Calculated properties

Within DFT (r2SCAN), the (110) surface of Be2PoTe (I-42d) is found to have an ionization energy of 5.20 eV.
Within DFT (r2SCAN), the (131) surface of Ca3Mg5Zn10 (Cc) is found to have a surface energy of 0.95 J/m².
Within Boltzmann equation in r2SCAN+rVV10, Zn2HgRb2GeTe6 (C2/c) is found to have a mean width of the phonons, as a share of their frequency, in r2SCAN with dispersion forces at 300 K of 17.7 %.
As measured, MoSi2 (I4/mmm) has a work function of 4.73 eV. The (102) face of MoSi2 (molybdenum disilicide) (Pnma) was studied in DFT (r2SCAN), where its work function equals 4.53 eV.
Sn5TiO12 (Pc) (start: r²SCAN, carriers: electrons) was studied in G0W0@r2SCAN, with spin-orbit coupling where it matters, averaged at 300 K, over all directions, where its mean electron mass by G0W0 equals 0.33 mₑ.
Within DFT (r2SCAN), the (11-20) face of Ga3NaN3H (P3m1) is found to have a surface energy of 1.60 J/m².
Within r2SCAN+rVV10, Cs2NiSe16 (P-4b2) (temperature: 300) is found to have a lattice thermal conductivity along c at 300 K by the Boltzmann equation in r2SCAN of 0.21 W/(m K).
YTaNb2O6 (Amm2) was studied in DFT (r2SCAN), where its formation energy equals -2.99 eV per atom.